First-principles data

CrZrSi (Pnma, orthorhombic)
functional: r2SCAN+SOC
magnetic anisotropy constant: 0.024 MJ/m³
magnetic anisotropy energy: 0.0074 meV per magnetic atom

arupite (Ni3(PO4)2·8H2O), at 300 K
functional: r2SCAN+U+rVV10
four phonon percent of heat carrying phonons scattering: 5
tunnelling percent of conductivity: 8

magnesium oxide (P6_3/mmc, hexagonal), electron carriers
functional: r2SCAN+SOC
Seebeck coefficient at 900 K (doping 1e+18 per cm³): -528 μV/K
Seebeck coefficient at 900 K (doping 1e+19 per cm³): -332 μV/K
Seebeck coefficient at 900 K (doping 1e+20 per cm³): -147 μV/K

AuNi4Lu (F-43m, cubic)
functional: r2SCAN
magnon bandwidth: 497 meV